r2SCAN meta-GGA run on TiAu4 (Pnma), +0.75% biaxial strain in the (001) plane finished: D(E) averaged from about 0.4 eV below to about 0.4 eV above EF = 0.428 states/eV per atom, total energy per atom referenced to zero strain = 1.377 meV per atom, average of the two in-plane principal stresses (tension taken as positive) = 1.806 GPa
mBEEF run on NbW3Se6Te2 (P-6m2, hexagonal), uniaxially strained by +0.8% along [1-100] finished: D(E) averaged from about 0.4 eV below to about 0.4 eV above EF = 0.245 states/eV per atom
r2SCAN meta-GGA run on In4GaP4As (I-4m2) finished: K0 = 69 GPa
mBJ run on RbCuMnTe2 (I-4m2), +2.4% uniaxial strain along [001] finished: highest spin magnetic moment among all atomic sites = 4.158 μ_B
r2SCAN meta-GGA run on Ba3ZnSe4 (R-3c, rhombohedral), uniaxially strained by +0.8% along [0001] finished: volume = 33 A^3/atom
r2SCAN meta-GGA run on Rb2PbCl4 (C2/m, monoclinic) finished: average of the 6 shortest interatomic distances from the Pb site = 2.901 Å
PET-MAD-S 1.6+D3(BJ) (machine-learned potential) run on Rn (P63/mmc, hexagonal) finished: K0 = 4 GPa
DFT (PBEsol) run on Co2LiSi (Fm-3m, cubic) finished: K0 = 190 GPa